Calculated properties

| Crystal | Space group | Method | Bulk modulus B_0 [GPa] |
|---|---|---|---|
| CoNbTe2 | P21/c | r²SCAN+rVV10 | 42 |